Simulation summary

stannite Cu2HgGeS4 [I-42m], P substituting for Hg, 1 in 4; SevenNet-l3i5 (machine-learned potential); ΔE<sub>sub</sub> 1.41 eV
tetragonal Ir<sub>2</sub>CuO<sub>6</sub>(100) surface [P4<sub>2</sub>/mnm, No. 136], 8.9 Å film; r2SCAN; work function Φ 6.77 eV
TiNb2Ga2 [P4/mbm], Ta substituting for Ti, 1 in 6; r2SCAN; ΔE<sub>sub</sub> -0.06 eV
Ta2WTiC4, (100) film, about 9 Å thick, with V for the outermost Ti; r2SCAN; work function Φ 3.71 eV
orthorhombic Ti<sub>2</sub>Si<sub>3</sub> [Fmmm, No. 69], neutral missing Si atom (site 1 of 2), 30-atom cell, Si-rich; PBEsol; defect formation enthalpy ΔH<sub>f</sub> 2.10 eV
tetragonal BaCu<sub>2</sub>O<sub>2</sub> [I4<sub>1</sub>/amd, No. 141], Re-on-Cu substitution, 1 in 12; PBEsol (remark: doubtful: it relaxed to a cell whose proportions differ from the given one's by over 8%); ΔE<sub>sub</sub> 2.95 eV
tetragonal V<sub>3</sub>Ga<sub>2</sub>(100) surface [P4/mbm, No. 127], 6.5 Å film; PBEsol; surface energy per unit area 2.62 J m-2
triclinic Co<sub>4</sub>Pt<sub>5</sub>Ni<sub>4</sub> [P-1, No. 2], Ru-on-Co substitution, 1 in 8; PBEsol; a-axis lattice constant 3.662 angstrom; unit-cell parameter b 6.902 angstrom; cell parameter along the c axis 6.927 angstrom; average bond length at the dopant site (12 nearest neighbors) 2.619 angstrom; relative change in volume per atom 0.956 %
monoclinic ZrPtSSe<sub>3</sub> [Pm, No. 6], nanosheet, 3 layers; PET-OMAD-S+D3(BJ) (machine-learned potential); energy of cleavage 0.84 J m-2
tetragonal ZnAl<sub>2</sub>SiAs<sub>4</sub> [I-42m, No. 121]; rSCAN; formation energy from the elements -0.46 eV/atom
rhombohedral BiSbSeTe<sub>2</sub> [R-3m, No. 166], nanosheet, 1 layer; r2SCAN+D4; energy of cleavage 0.25 J m-2
tetragonal Rb<sub>2</sub>TeO<sub>2</sub>F<sub>4</sub> [I4/m, No. 87]; SevenNet-l3i5 (machine-learned potential); lowest ω<sub>opt</sub>(Γ) (< 0 if imaginary) 59.47 cm⁻¹
PbGe4O9 [P-6c2]; PBEsol; formation energy from the elements -1.66 eV/atom
cubic Pd<sub>3</sub>Sn<sub>2</sub>S<sub>2</sub> [I2<sub>1</sub>3, No. 199], Te-on-S substitution, 1 in 8; HSE06; ΔE<sub>sub</sub> 0.30 eV
rhombohedral PtPd<sub>3</sub>Ga<sub>4</sub> [R3, No. 146]; optPBE-vdW; density of electronic states g(E) within roughly 0.4 eV on either side of the Fermi level 0.267 states/eV per atom
IrCo [I41/amd], (001) surface, 5.6 Å film; rVV10 (remark: doubtful); work function Φ 5.52 eV
trigonal Na<sub>3</sub>Ba<sub>3</sub>PBi<sub>2</sub> [P31m, No. 157], neutral F interstitial, 27-atom cell, from the pure elements; PBEsol; defect formation enthalpy ΔH<sub>f</sub> -4.07 eV
orthorhombic MgTa<sub>2</sub>S<sub>4</sub> [Imm2, No. 44], N-on-S substitution (4-fold site), 1 in 20; HSE06; ΔE<sub>sub</sub> 1.16 eV
tetragonal Rb<sub>2</sub>MoBr<sub>5</sub>I [I4mm, No. 107], neutral missing Mo atom, 36-atom cell; HSE06; density of electronic states g(E) within roughly 0.4 eV on either side of the Fermi level 0.033 states/eV per atom; spin polarization P close to the Fermi level 42.13 %; total spin moment m<sub>s</sub> of the cell 6 μB; largest atomic spin magnetic moment 1.641 μB
Y2PdCuAl4 [Amm2]; TM; density of electronic states g(E) within roughly 0.4 eV on either side of the Fermi level 0.345 states/eV per atom
tetragonal Ta<sub>4</sub>NbW<sub>5</sub>(110) surface [P4/mmm, No. 123], 9.1 Å film; r2SCAN+SOC; calculated energy gap 0.00 eV
BiGaO3 [P21/c], (001) surface, 3.8 Å film; HSE06; calculated smallest valence-to-conduction band gap at the same k-point 4.681 eV
TaCuZn2, (110) film, about 8 Å thick, with Au for the outermost Cu; LDA (VWN); density of electronic states g(E) within roughly 0.2 eV on either side of the Fermi level 0.389 states/eV per atom
triclinic Rb<sub>2</sub>Cd<sub>2</sub>OS<sub>2</sub> [P-1, No. 2]; r2SCAN; mean atomic volume 25.4 Å3/atom
B2 PdCu, Ga-on-Cu substitution, 3.7% Ga; r2SCAN (remark: doubtful); density of electronic states g(E) within roughly 0.4 eV on either side of the Fermi level 0.742 states/eV per atom
rhombohedral FrRuF<sub>6</sub> [R-3m, No. 166], neutral Cu interstitial, 24-atom cell; PBEsol (remark: doubtful); calculated largest E<sub>g</sub> near the Fermi energy 1.732 eV
tetragonal TiPdNiAu(100) surface [I-4m2, No. 119], 5.8 Å film; r2SCAN; density of electronic states g(E) within roughly 0.2 eV on either side of the Fermi level 0.885 states/eV per atom
rhombohedral Cd<sub>2</sub>Zn<sub>3</sub>Te<sub>5</sub> [R3m, No. 160], neutral Cd-on-Te antisite defect (site 3 of 5), 40-atom cell, from the pure elements; AM05 (remark: doubtful: it includes the strain energy of another functional's geometry); defect formation enthalpy ΔH<sub>f</sub> 3.44 eV
monoclinic ZnSnAsSb [Cc, No. 9], Hg-on-Zn substitution, 1 in 8; HSE06 (remark: doubtful: it includes the strain energy of another functional's geometry); ΔE<sub>sub</sub> 0.65 eV
monoclinic Ta<sub>3</sub>Mo<sub>8</sub>(110) surface [C2/m, No. 12], 8.3 Å film; r2SCAN; nearest-neighbor distance averaged over all atoms 2.593 angstrom; height difference between the highest and lowest nuclei in the film 7.407 angstrom; shortest nearest-neighbor distance 2.453 angstrom
Ag2GeS2Se [Cmc21], (100) surface, 5.9 Å film; r2SCAN+D3(BJ); surface energy per unit area 0.35 J m-2
trigonal ZrSnS<sub>3</sub>Se [P3m1, No. 156], La-on-Zr substitution (site 2 of 2), 1 in 6; r2SCAN+D3(BJ); ΔE<sub>sub</sub> 0.42 eV